Computed values

Task: estimate the PBE result for the point defect Si_{Ga} in Au1 Ga1 (Pnma) (doped with 25% silicon).
Answer: mean dopant–neighbour distance over the 8 closest atoms 2.769 Å and relative variation of the volume per atom -0.936 %